Simulation summary

Formula & Space group & System & Functional & Remark & Calculated E_gap [eV] & expt. \\
\hline
LaAuZn2Al & Imm2 & - & HSE12s & - & 0.00 & - \\
FePt4 intermetallic & C2/m, no. 12 & - & PBEsol+DMFT & - & 0.00 & - \\
gold aluminum telluride (AuAlTe2) & I-42d, no. 122 & - & PBEsol+SOC & doubtful: the gap is so narrow that the bands may be crossed or inverted & 0.08 & - \\
SrAgO2 & P4/mmm & - & r2SCAN & - & 0.00 & - \\
LaYSb2B2N2 & P4mm & - & HSE12s & - & 0.00 & - \\
Ag5In intermetallic & P-62m, no. 189 & - & HISS & - & 0.00 & - \\
FeCoAl2 intermetallic & Fm-3m, no. 225 & - & PBEsol & - & 0.00 & - \\
VRuGa intermetallic & I4mm, no. 107 & - & HSE06 & - & 0.00 & - \\
NaVCl6 & R-3 & - & DD-PBE0 & - & 2.52 & - \\
ordered Rb0.5K1.5N2F & Cm, no. 8 & under an applied pressure of 10 GPa & PBEsol & - & 0.00 & - \\
PtSSe & C2/m, no. 12 & (100) biaxial strain, ε = +1.2% & HSE06+D3(BJ) & - & 0.78 & - \\
scandium zirconium tin carbide (ScZrSnC) & P-6m2, no. 187 & - & BEEF-vdW & - & 0.00 & - \\
platinum lead germanide (Pt10PbGe) & P-1, no. 2 & - & HSE06 & - & 0.00 & - \\
BaZn intermetallic & Pm-3m, no. 221 & - & r2SCAN & - & 0.00 & - \\
In4NPAs2 & P3m1, no. 156 & (10-10) biaxial strain, ε = +3% & MN15-L & - & 0.00 & - \\
cesium thallium palladium sulfide (CsTlPdS2) & Cm, no. 8 & - & HSE06 & - & 1.40 & - \\
La2SeO5 & Aem2, no. 39 & - & r²SCAN+rVV10 & - & 3.79 & - \\
titanium nitride (Ti4N3) & Cmmm, no. 65 & [010] axis strained uniaxially by -1.5% & HSE06 & - & 0.00 & - \\
ordered Mg0.8Zn0.2O & R-3m, no. 166 & under an applied pressure of 12 GPa & BLYP & - & 4.17 & - \\
nickel boride (Ni2B) & I4/mcm, no. 140 & (001) biaxial strain, ε = +1% & HSE06 & - & 0.00 & unstrained Ni2B (I4/mcm): band gap = 0 eV (metallic, no gap) \\
YRh & P63/mmc & - & optPBE-vdW & - & 0.00 & - \\
ordered MgAl1.5In1.5 & C222, no. 21 & - & HSE06 & - & 0.00 & - \\
potassium yttrium selenide (KYSe2) & P-3m1, no. 164 & - & BLYP & - & 2.13 & - \\
Cu2CdSiS2TeSe & P1, no. 1 & - & HSE06 & - & 1.69 & - \\
NiRhCo8 intermetallic & P4/m, no. 83 & - & PBEsol+SOC & - & 0.00 & - \\
silver indium gallium telluride (Ag3InGa2Te6) & C2, no. 5 & - & r2SCAN & - & 0.16 & - \\
MoRu3 intermetallic & Pm-3m, no. 221 & - & r²SCAN+rVV10 & - & 0.00 & - \\
Sc3Ir2Ag intermetallic & Cmmm, no. 65 & using the Sc3Ir2Cu cell parameters & vdW-DF-cx & - & 0.00 & - \\
A15 Nb3Sb & - & (110) biaxial strain, ε∥ = +2.4%, ε⊥ = 0 & PBEsol & - & 0.00 & unstrained Nb3Sb (A15, Pm-3n): band gap = 0 eV (a metal, no gap) \\
RbMg4Bi3 & P4/mmm & - & HSE06 & - & 1.02 & - \\
CrIr3 & Pm-3m & -0.75% biaxial strain in the (110) plane & LDA & - & 0.00 & - \\
PbAlBHfSe6 & R3, no. 146 & - & HSE06 & - & 2.10 & - \\